Simulation summary

1. monoclinic RbBe2P3O10 in C2/c, no. 15, hydrogen interstitial (H_i): r2SCAN with HSE06 band edges (1−/1+) charge transition level above the VBM 4.08 eV, (1−/1+) charge transition level below the CBM 3.52 eV
2. tetragonal HfSiO4 in I41/amd, no. 141, aluminum incorporated on the silicon sublattice adjacent to aluminum incorporated on the silicon sublattice (Al_Si–Al_Si): r²SCAN (remark: the host may rearrange around Al_Si–Al_Si(+1)) (0/1+) charge transition level above the VBM -0.11 eV
3. orthorhombic Y3ScO6 in Cmc21, no. 36, nitrogen incorporated on the oxygen sublattice (N_O), site 4a: 0 0.48 0.83: r2SCAN with HSE06 band edges (2+/3+) charge transition level above the VBM 0.57 eV, (2+/3+) charge transition level below the CBM 4.82 eV, (1+/2+) charge transition level above the VBM 1.11 eV, (1+/2+) charge transition level below the CBM 4.29 eV, (0/1+) charge transition level above the VBM 1.35 eV, (0/1+) charge transition level below the CBM 4.04 eV
4. baddeleyite (ZrO2), oxygen self-interstitial (O_i): r2SCAN with HSE06 band edges (1+/2+) charge transition level above the VBM 0.83 eV, (0/1+) charge transition level above the VBM 0.99 eV, (0/1+) charge transition level below the CBM 4.22 eV, (2−/0) charge transition level above the VBM 2.34 eV, (2−/0) charge transition level below the CBM 2.87 eV
5. zinc-blende GaAs, vacancy on the gallium sublattice adjacent to a hydrogen interstitial (V_Ga–H_i): HSE (remark: v_Ga–H_i can rearrange into a lower defect) (1−/0) charge transition level above the VBM 0.22 eV, (1−/0) charge transition level below the CBM 1.13 eV, (2−/1−) charge transition level above the VBM 0.43 eV, (2−/1−) charge transition level below the CBM 0.92 eV
6. orthorhombic InSbS3 in Pnma, no. 62, nitrogen incorporated on the sulfur sublattice (N_S), Wyckoff 4c, x = 0.31, y = 0.25, z = 0.21: r2SCAN+rVV10 with HSE06 band edges (1−/3+) charge transition level above the VBM 0.74 eV, (1−/3+) charge transition level below the CBM 1.40 eV
7. monoclinic HfZrO4 in Pc, no. 7, aluminum incorporated on the zirconium sublattice adjacent to yttrium incorporated on the hafnium sublattice (Al_Zr–Y_Hf), modeled as an ordered alloy: HSE (remark: the host may rearrange around Al_Zr–Y_Hf(+1)) (0/1+) charge transition level above the VBM 0.53 eV, (0/1+) charge transition level below the CBM 5.05 eV
8. monoclinic K3Al2As3 in P21/m, no. 11, vacancy on the potassium sublattice (V_K), Wyckoff 2e, x = 0.36, y = 0.25, z = 0.93: r2SCAN+rVV10 with HSE06 band edges (remark: further charges may be stable) (1−/0) charge transition level above the VBM 0.19 eV, (1−/0) charge transition level below the CBM 1.90 eV
9. orthorhombic BaP10 in Cmc21, no. 36, hydrogen interstitial (H_i): r2SCAN with HSE06 band edges (1−/1+) charge transition level above the VBM 1.61 eV, (1−/1+) charge transition level below the CBM 0.33 eV
10. luzonite-type In3GaAs4 in P-43m, no. 215, vacancy on the arsenic sublattice (V_As): r2SCAN+rVV10 with HSE06 band edges (0/1+) charge transition level above the VBM 0.58 eV, (0/1+) charge transition level below the CBM 0.00 eV
11. rhombohedral ThNF in R-3m, no. 166, gadolinium incorporated on the thorium sublattice (Gd_Th): HSE (remark: 4f levels left out) (1−/0) charge transition level above the VBM 0.04 eV, (1−/0) charge transition level below the CBM 3.24 eV
12. chalcopyrite CdSnP2 in I-42d, interstitial H: HSE (0/1+) charge transition level above the VBM 1.20 eV, (0/1+) charge transition level below the CBM 0.00 eV
13. monoclinic Cu2MgSiTeSe3 in Cm, no. 8, vacancy on the tellurium sublattice (V_Te): HSE (remark: further charges may be stable) (1+/2+) charge transition level above the VBM 0.17 eV, (1+/2+) charge transition level below the CBM 1.61 eV, (0/1+) charge transition level above the VBM 0.35 eV, (0/1+) charge transition level below the CBM 1.43 eV
14. tetragonal GeSiS4 in I-4, no. 82, antisite sulfur on the germanium sublattice (S_Ge): HSE (2−/1−) charge transition level above the VBM 2.58 eV, (2−/1−) charge transition level below the CBM 1.00 eV
15. alpha-Al2O3 in R-3c, C on Al's site next to a vacancy of O: PBE0 (remark: C_Al–v_O(+3) may not be converged; C_Al–v_O can rearrange into a lower defect) (1+/3+) charge transition level above the VBM 3.50 eV
16. wurtzite-kesterite Cu2ZnSiS4, nitrogen incorporated on the sulfur sublattice (N_S), site 2a: 0.16 0.17 0.5: r2SCAN with HSE06 band edges (remark: further charges may be stable) (1−/0) charge transition level above the VBM 0.72 eV, (1−/0) charge transition level below the CBM 2.34 eV